Simulation summary

| formula | case | functional | remark | O K-edge absorption onset shift relative to the same atom without the defect [eV] | change in oxygen K-edge X-ray absorption centroid energy from that of the same atom without the defect [eV] |
|---|---|---|---|---|---|
| low-density amorphous InGaZnO4 (5.53 g/cm³) | O atom (neighbours Ga at 1.82 Å (which has 4 O), Zn at 1.98 Å (5 O), In at 2.14 Å (4 O); 2.4 Å from the defect) at an O vacancy (charge 0; the missing O was bonded to 1 In and 2 Ga; nearest metals Ga at 1.6 Å, In at 1.7 Å, Ga at 2.5 Å, Zn at 3.0 Å and Ga at 3.5 Å) | r2SCAN with a full core hole | such values missed their lab check; a learned potential made the glass | 0.05 | -0.05 |